hexagonal Mg2CaBN3 (P63/mmc), (0001) biaxial strain, ε = -1%
functional: PBEsol
density of electronic states g(E) within roughly 0.4 eV on either side of the Fermi level: 0.199 states/eV per atom
total energy per atom referenced to zero strain: 1.673 meV per atom
mean in-plane stress (negative in compression): -1.948 GPa

orthorhombic TaNi2Si2 (Fmmm)
functional: MS0
density of electronic states g(E) within roughly 0.4 eV on either side of the Fermi level: 0.489 states/eV per atom

tetragonal Ir2PdZn3 (P4/mmm)
functional: HSE06
density of electronic states g(E) within roughly 0.4 eV on either side of the Fermi level: 0.316 states/eV per atom

trigonal Hg2PdCu3 (P-3m1)
functional: rSCAN
density of electronic states g(E) within roughly 0.4 eV on either side of the Fermi level: 0.298 states/eV per atom